Calculated properties

PBEsol gives SiO₂ (space group I4̄m2) (biaxially strained by -0.75% in the (100) plane) an energy relative to the unstrained cell of 1.018 meV/atom and a mean in-plane stress, positive in tension of -0.867 GPa.
LDA gives Sn₂Cd₂Se₃Te (space group P4/mmm) (at the lattice parameters of Sn₂Ge₂Se₃Te) a density of states within about 0.2 eV of the Fermi level of 0.198 states/eV per atom.
PBEsol gives Ir₂Se₃ (space group Pbcn) (under biaxial strain of +3% in the (001) plane, other dimensions fixed) a theoretical band gap of 0.00 eV.
revPBE gives RuCo₂Si₆ (space group Immm) (remark: doubtful: it includes the strain energy of another functional's geometry) an energy of formation of -0.31 eV per atom.
r2SCAN gives CuNiSe₂ (space group P3m1) (biaxially strained by +1% in the (0001) plane) a volume of 18.6 Å³ per atom.
PBEsol predicts that ordered PtGe₀.₅Si₀.₅ (space group Cm) has a theoretical band gap of 0.00 eV.
SevenNet-l3i5 (machine-learned potential) predicts that an atomically thin sheet of ordered W₀.₅Mo₀.₅O₃ (-3% equibiaxial in-plane strain) has an energy relative to the unstrained cell of 27.63 meV/atom and a mean in-plane stress, positive in tension of -8.219 N/m.
PBEsol predicts that Ba₂SnTiO₆ (space group P4/mmm) (biaxially strained by +1.5% in the (110) plane) has a volume of 13.7 Å³ per atom.
r2SCAN gives InGaP2 (space group Pmn21) (-2.25% biaxial strain in the (001) plane, other dimensions held) a static permittivity of 11.6.
PBEsol gives Sn2GeSiO8 (space group Cmm2) a static permittivity of 14.4.
CHGNet 0.3.0 (machine-learned potential) gives ordered Ge₀.₅Si₀.₅O₂ (space group I4̄) (biaxially strained by -1% in the (001) plane) an energy relative to the unstrained cell of 0.382 meV/atom and a mean in-plane stress, positive in tension of -0.375 GPa.
PBEsol predicts that PdSi (space group F4̄3m) (external pressure of 12 GPa) has a theoretical band gap of 0.00 eV. As measured, PdSi (B31, Pnma) at ambient pressure has a band gap of 0 eV (a metal, no gap).